Computed values

We ran ωB97M-V/SMD//B3LYP-D4 with no outer waters on aqueous [Cr(C2H4NO2)(H2O)4]²⁺ (octahedral, quartet, ligand bound by 1 amine N and 1 carboxyl O; ligand, in any protonation state: glycinate) and found that its Wiberg bond order from Cr to the ligand's carboxyl O is 0.51, its Wiberg bond order from Cr to the ligand's amine N is 0.43, its lowest Wiberg bond order from Cr to water is 0.30 and its highest Wiberg bond order from Cr to water is 0.34.